CuZn2Al6 (P-62m) by DFT-PBEsol → electronic DOS in a window of about ±0.2 eV centered on the Fermi energy 0.271 states/eV per atom
TaNiTi₂ (P4/mmm) by DFT-PBEsol → electronic DOS in a window of about ±0.2 eV centered on the Fermi energy 0.916 states/eV per atom, ⟨vF⟩ 3.008 10⁵ m/s, VRH shear modulus G 34.68 GPa, isotropic Young's modulus in the Voigt–Reuss–Hill (VRH) scheme 97.10 GPa, elastic constant C11 243.2 GPa, elastic constant C12 110.3 GPa
Ir₂NiGa (P4/mmm) by DFT-PBEsol → electronic DOS in a window of about ±0.2 eV centered on the Fermi energy 0.761 states/eV per atom, ⟨vF⟩ 3.400 10⁵ m/s, VRH shear modulus G 92.29 GPa, isotropic Young's modulus in the Voigt–Reuss–Hill (VRH) scheme 249.2 GPa, elastic constant C11 469.0 GPa, elastic constant C12 114.0 GPa
ZrTiNiSi3 (Amm2) by DFT-PBEsol → electronic DOS in a window of about ±0.2 eV centered on the Fermi energy 0.757 states/eV per atom, VRH shear modulus G 53.63 GPa, isotropic Young's modulus in the Voigt–Reuss–Hill (VRH) scheme 142.7 GPa, Hill-averaged Poisson ratio 0.330, longitudinal wave speed cL in a polycrystal 6.329 km s⁻¹, S-wave velocity of the polycrystalline material 3.185 km s⁻¹
Mg₂Pb₃ (R-3m), [0001]–[11-20] shear strain: +1.2% by rVV10 → electronic DOS in a window of about ±0.2 eV centered on the Fermi energy 0.506 states/eV per atom
ZrAuIn (P63mc) by DFT-PBEsol → electronic DOS in a window of about ±0.2 eV centered on the Fermi energy 0.322 states/eV per atom, VRH shear modulus G 54.21 GPa, isotropic Young's modulus in the Voigt–Reuss–Hill (VRH) scheme 140.1 GPa, elastic constant C11 217.9 GPa, elastic constant C12 112.0 GPa, elastic constant C13 70.81 GPa
LaAg₃Zn₂ (P6/mmm) by DFT-r2SCAN → electronic DOS in a window of about ±0.2 eV centered on the Fermi energy 0.530 states/eV per atom, isotropically averaged Drude plasma energy 4.714 eV, in-plane Drude plasma frequency 3.682 eV, c-axis Drude plasma frequency 6.288 eV, direction-averaged ρλ 13.36 10⁻¹⁶ Ω m², ab-plane ρ × λ 18.81 10⁻¹⁶ Ω m²
MnIrCoSi (F-43m), under an applied pressure of 12 GPa by DFT-HSE06 → electronic DOS in a window of about ±0.2 eV centered on the Fermi energy 0.162 states/eV per atom, spin polarization near the Fermi level 92.90 %, largest on-site spin moment 3.689 Bohr magnetons
RuPtGaGe (F-43m) by DFT-PBEsol → electronic DOS in a window of about ±0.2 eV centered on the Fermi energy 1.002 states/eV per atom, ⟨vF⟩ 3.003 10⁵ m/s, isotropically averaged Drude plasma energy 5.689 eV, direction-averaged ρλ 8.326 10⁻¹⁶ Ω m²
CoAl₄ (I4/m) by LAK → electronic DOS in a window of about ±0.2 eV centered on the Fermi energy 0.394 states/eV per atom
L12 VRh₃ by OFR2 → electronic DOS in a window of about ±0.2 eV centered on the Fermi energy 0.573 states/eV per atom, ⟨vF⟩ 4.951 10⁵ m/s
L12 Pt₃Mg by DFT-PBEsol → electronic DOS in a window of about ±0.2 eV centered on the Fermi energy 0.868 states/eV per atom, ⟨vF⟩ 4.511 10⁵ m/s
Ti4InAl (P-6m2) by SOGGA11 → electronic DOS in a window of about ±0.2 eV centered on the Fermi energy 1.276 states/eV per atom
CaZrIr₂ (P4/mmm), -4.5% biaxial (001) strain at constant perpendicular cell length by DFT-PBEsol → electronic DOS in a window of about ±0.2 eV centered on the Fermi energy 0.330 states/eV per atom, E(ε) − E(0) 82.23 meV atom⁻¹, average in-plane stress (tensile positive) -17.30 GPa
Mo₂RuAg (P4mm) by optB88-vdW → electronic DOS in a window of about ±0.2 eV centered on the Fermi energy 0.947 states/eV per atom, ⟨vF⟩ 2.739 10⁵ m/s
ScTiMo₄ (F-43m) by DFT-PBEsol → electronic DOS in a window of about ±0.2 eV centered on the Fermi energy 0.768 states/eV per atom, VRH shear modulus G 62.25 GPa, isotropic Young's modulus in the Voigt–Reuss–Hill (VRH) scheme 168.3 GPa, elastic constant C11 255.6 GPa, elastic constant C12 156.9 GPa, elastic constant C44 72.69 GPa
SnWS₄ (Cm) by r2SCAN+rVV10 → electronic DOS in a window of about ±0.2 eV centered on the Fermi energy 0.257 states/eV per atom
CdPbPAs (R3m) by OFR2 → electronic DOS in a window of about ±0.2 eV centered on the Fermi energy 0.149 states/eV per atom
W₂IrCo (I4/mmm) by TPSS → electronic DOS in a window of about ±0.2 eV centered on the Fermi energy 0.487 states/eV per atom, ⟨vF⟩ 6.476 10⁵ m/s
SrSn₅ (P6/mmm) by DFT-r2SCAN (remark: doubtful) → electronic DOS in a window of about ±0.2 eV centered on the Fermi energy 0.459 states/eV per atom
Ta₂Nb₅ (R-3m) by DFT-HSE06 → electronic DOS in a window of about ±0.2 eV centered on the Fermi energy 1.144 states/eV per atom
V5Al (Cmmm), at 10 GPa by DFT-HSE06 → electronic DOS in a window of about ±0.2 eV centered on the Fermi energy 0.562 states/eV per atom
LaMgPtGe2 (I-4m2) by WC → electronic DOS in a window of about ±0.2 eV centered on the Fermi energy 0.253 states/eV per atom
VAu₄ (I4/mmm), +3% biaxial strain parallel to (001) by rSCAN → electronic DOS in a window of about ±0.2 eV centered on the Fermi energy 0.633 states/eV per atom